Computed values

| crystal | symmetry | case | theory | remark | principal ¹⁷O hyperfine value (smallest in size) [MHz] | principal ¹⁷O hyperfine value (middle in size) [MHz] | principal ¹⁷O hyperfine value (largest in size) [MHz] | core-polarization part of the isotropic ¹⁷O hyperfine coupling [MHz] |
|---|---|---|---|---|---|---|---|---|
| rutile SnO2 | P42/mnm | N on O's site next to interstitial H, charge +1, spin 1/2, about Cs symmetry, nucleus: O with 3 Sn at 2.05 to 2.09 Å, 2.9 Å from the atom with the most spin, mean of 2 alike | HSE06 | a lower, rearranged state exists | 0.17 | 0.55 | -7.93 | 1.85 |
| HfZrO4 | Pc | interstitial O, polar orthorhombic phase, Hf and Zr in alternate (001) planes, charge +1, spin 1/2, about C1 symmetry, nucleus: O with 1 O at 1.31 Å, 2 Zr at 2.15 to 2.22 Å and 1 Hf at 2.86 Å, part of the defect, 1.31 Å from the atom with the most spin | HSE06 | this charge is never the stable one | 32.5 | 36.7 | -165 | 54.2 |
| alpha-quartz SiO2 | P3221, No. 154 | N_O–F_i, charge +1, spin 1/2, about C1 symmetry, nucleus: O with 2 Si at 1.58 to 1.63 Å, 2.73 Å from the atom with the most spin | HSE06 | - | 3.43 | 3.47 | -9.26 | 3.28 |
| monoclinic HfO2 | P21/c, No. 14 | Ti_Hf–V_O, charge +1, spin 1/2, on the O site with 3 Hf at a mean 2.08 Å, about C1 symmetry, nucleus: O with 2 Hf at 2.00 to 2.10 Å and 1 Ti at 2.11 Å, 2.11 Å from the atom with the most spin | HSE06 | - | -0.95 | 4.89 | 7.36 | -0.56 |
| monoclinic ZrO2 | - | La_Zr defect, charge 0, spin 1/2, about C1 symmetry, nucleus: O with 1 O at 2.10 Å and 4 Zr at 2.21 to 2.47 Å, 2.1 Å from the atom with the most spin | HSE06 | a lower, rearranged state exists | 0.09 | 1.05 | -221 | 63.6 |
| hafnon (HfSiO4) | - | V_Si defect, charge 0, spin 1, about C1 symmetry, nucleus: O with 1 O at 1.21 Å and 2 Hf at 2.39 to 2.64 Å, 1.21 Å from the atom with the most spin | HSE06 | a lower, rearranged state exists; the state is in doubt | 38.7 | -61.7 | -73.7 | 56.8 |
| anatase TiO2 | I41/amd, No. 141 | Fe_Ti defect, charge -2, spin 2, about D2d symmetry, nucleus: O with 2 Ti at 1.87 to 1.88 Å and 1 Fe at 2.11 Å, 2.11 Å from the atom with the most spin, mean of 2 alike | HSE06 | - | -7.54 | -8.89 | -13.8 | 1.75 |
| Si2N2O | Cmc21, No. 36 | B_Si–V_N, charge -1, spin 1/2, about C1 symmetry, nucleus: O with 2 Si at 1.61 to 1.65 Å, 4.71 Å from the atom with the most spin | HSE06 | this charge is never the stable one | -32.3 | -33.2 | -48.2 | 3.34 |
| zinc oxide (ZnO) | - | V_O defect, charge +1, spin 1/2, about C3v symmetry, nucleus: O with 4 Zn at 1.92 to 2.01 Å, 3.25 Å from the atom with the most spin, mean of 9 alike | HSE06 | this charge is never the stable one | -10.8 | -10.9 | -21.8 | 2.80 |
| InGaZnO4 | P2/m | Sn on In's site next to a vacancy of Ga, Ga and Zn ordered in rows, charge -1, spin 1/2, on the In site with 6 O at a mean 2.19 Å, about C1 symmetry, nucleus: O with 2 Ga at 1.91 Å and 1 Zn at 1.99 Å, 2.59 Å from the atom with the most spin | HSE06 | - | 0.08 | -0.24 | -21.7 | 5.60 |
| bixbyite In2O3 | Ia-3 | N on O's site next to Si on In's site, charge +1, spin 1/2, on the In site with 6 O at a mean 2.19 Å, about C1 symmetry, nucleus: O with 1 Si at 1.68 Å and 2 In at 2.44 to 2.45 Å, 2.86 Å from the atom with the most spin | HSE06 | this charge is never the stable one | -0.88 | -1.11 | -14.3 | 3.38 |
| 4H-SiC | - | N_i–O_i, 4H polytype, charge 0, spin 1/2, about Cs symmetry, nucleus: O with 1 C at 1.36 Å and 3 Si at 1.81 to 2.10 Å, part of the defect, 2.11 Å from the atom with the most spin | HSE06 | this charge is never the stable one | 7.63 | 8.37 | -35.2 | 11.7 |
| magnesium oxide (MgO) | - | P_O defect, charge +2, spin 1/2, about C2 symmetry, nucleus: O with 6 Mg at 2.09 to 2.18 Å, 2.84 Å from the atom with the most spin, mean of 2 alike | HSE06 | this charge is never the stable one | -4.34 | -4.41 | -22.6 | 4.87 |
| bixbyite Y2O3 | - | V_Y defect, charge -2, spin 1/2, on the Y site with 6 O at a mean 2.28 Å, about C1 symmetry, nucleus: O with 3 Y at 2.15 to 2.20 Å, 3.2 Å from the atom with the most spin | HSE06 | this charge is never the stable one | 0.63 | 0.85 | -10.8 | 3.23 |
| α-quartz GeO2 | - | V_O defect, charge +1, spin 1/2, about C1 symmetry, nucleus: O with 2 Ge at 1.74 to 1.77 Å, 1.77 Å from the atom with the most spin, the higher in isotropic coupling's size of 2 such | HSE06 | this charge is never the stable one | -93.3 | -93.8 | -130 | 7.75 |
| α-Al2O3 | R-3c, No. 167 | C_O–N_O, charge 0, spin 1/2, about C1 symmetry, nucleus: O with 4 Al at 1.83 to 1.97 Å, 2.55 Å from the atom with the most spin | HSE06 | - | -5.22 | -5.31 | -24.7 | 5.01 |